Computed values

1. monoclinic Ga2Al2PSb3 (space group Cm): r²SCAN mean electron mass 0.13 m_e